| formula | space group | case | functional | result |
|---|---|---|---|---|
| PdAuIn4 | P4/mmm | (101) surface, 7.4 Å film | HISS | vacuum work function 4.17 eV |
| NSnTi2 | #160 | - | HSE12s | electronic density of states near the Fermi level (within about 0.2 eV) 0.449 states/eV per atom; Fermi-surface average of vF 4.892 10⁵ m/s |